r2SCAN meta-GGA run on BaAu2F8 (I-4) (remark: signs depend on the cell's orientation) finished: bare electronic contribution to r51 = 0.38 pm/V, bare electronic contribution to r63 = 0.21 pm/V, bare electronic contribution to r13 = 0.33 pm/V, bare electronic contribution to r41 = 0.23 pm/V
r2SCAN meta-GGA run on tetragonal Cd₂P₄SiSn (I4̄, #82) (remark: signs depend on the cell's orientation) finished: bare electronic contribution to r41 = -3.69 pm/V, bare electronic contribution to r63 = -3.70 pm/V, bare electronic contribution to r51 = 0.94 pm/V, bare electronic contribution to r13 = 0.94 pm/V